First-principles data

When Ta$_{5}$Au (space group Cmmm, no. 65) is calculated with r2SCAN, the volume is 17.8 Å³ per atom.

We ran r2SCANh on Bi15AlO24 (space group P1) and found that its computed band gap with spin-orbit coupling is 3.18 eV, its density is 8.14 g/cm³ and its energy above competing phases is 39 meV/atom.

We ran r2SCAN+rVV10 on the neutral point defect V$_\text{In}$ in AgInSeS (space group I2$_{1}$2$_{1}$2$_{1}$, no. 24) and found that its change of the net moment by a vacancy is 0.00 μB.

When ordered MoTe$_{0.5}$Se$_{1.5}$ (space group P3m1, no. 156) is calculated with r2SCAN+rVV10, the bulk modulus is 48 GPa.

When the point defect Al$_\text{i}$ in Hf$_{5}$Si$_{4}$ (space group P4$_{1}$2$_{1}$2, no. 92) is calculated with r2SCAN (remark: with one Si atom pushed out of its site), the voltage for one added Al atom is -0.94 V and the volume that one added Al atom takes up is 22.7 Å³.

We ran r2SCAN on Ag16Cd7CrSi8O32 (space group C2) and found that its density is 6.45 g/cm³, its energy above competing phases is 108 meV/atom and its cohesive energy is 4.39 eV/atom.

We ran r2SCAN+rVV10 on the (101) face of CaPtCu (space group Pnma, no. 62) and found that its surface energy is 1.15 J/m².

We ran r2SCAN+rVV10 on Y$_{3}$SbTe$_{2}$ (space group P$\bar{3}$m1, no. 164) and found that its volume is 29.2 Å³ per atom.

When SrW$_{4}$O$_{12}$ (space group Im$\bar{3}$m, no. 229) is calculated with PBEsol, the computed band gap is 0.00 eV.

When the (10$\bar{1}$4) face of YPtAs (space group P6$_{3}$/mmc, no. 194) is calculated with r2SCAN, the work function is 3.87 eV.

We ran r2SCAN on Sc2Zr3N4 (space group P-3m1) and found that its formation energy is -1.79 eV per atom.

When ErMnNi$_{4}$ (space group F$\bar{4}$3m, no. 216) is calculated with r2SCAN, the formation energy is -0.37 eV per atom.

When Ca2ScGaO5 (space group Ima2) is calculated with r2SCAN, the magnetic moment is 0.00 μB per atom.

We ran r2SCAN+rVV10 on KBaBiO$_{4}$ (space group P4/nmm, no. 129) and found that its shear modulus is 38 GPa and its Young's modulus is 99 GPa.

When lithium azide (space group C2/m, no. 12) is calculated with r2SCAN+rVV10, the hole mass in the lightest direction is 1.07 mₑ, the hole mass in the heaviest direction is 14.52 mₑ, the distance from the holes' edge to the other spin's is 0.00 eV and the holes' distance to the next band at their edge is 0.24 eV.

When the neutral point defect V$_\text{O}$ in scheelite zirconium germanate (O-rich chemical potentials) is calculated with r2SCAN, the formation energy is 4.40 eV.

We ran RPBE on the (10$\bar{1}$1) face of LuNi$_{4}$B (space group P6/mmm, no. 191) (spin polarization neglected) and found that its work function is 3.78 eV.

When CdAu$_{2}$GeTe$_{2}$Se$_{2}$ (space group C2, no. 5) is calculated with HSE06 with spin-orbit coupling where it matters, averaged at 300 K, over all directions, the mean hole mass in HSE06 is 0.80 mₑ.

We ran r2SCAN+rVV10 on CuHg2BS4 (space group I-42m) and found that its volume is 19.2 Å³ per atom.

We ran r2SCAN on the (11$\bar{2}$0) face of 10H-zinc sulphide and found that its ionization energy is 6.35 eV. When ZnS (phase not stated) is measured, the ionisation energy is 7.6 eV.

When rhombohedral BaTiO3 (space group R3m) is calculated with HSEsol, the computed band gap is 3.86 eV. When BaTiO3 (P4mm) is measured, the band gap is 3.15 eV.

When the (010) surface of CoTh3Te2 (space group Cmcm) is calculated with r2SCAN, the adsorption energy of whole H2 in r2SCAN is -0.10 eV.

When Ag$_{7}$AuTa$_{4}$Nb$_{4}$O$_{24}$ (space group I4mm, no. 107) is calculated with HSE06, the volume is 12.5 Å³ per atom.

When In$_{2}$GeS (space group I$\bar{4}$2d, no. 122) is calculated with r2SCAN+rVV10, the density is 5.06 g/cm³, the energy above competing phases is 32 meV/atom and the cohesive energy is 3.42 eV/atom.